Calculated properties

compound	theory	remark	bond dissociation energy (BDE) at 0 K [eV]
the gas-phase dissociation GeH(CF3) → GeH + CF3	PBE0-D3(BJ)//ωB97X-D3(BJ)	not checked against measurements	2.56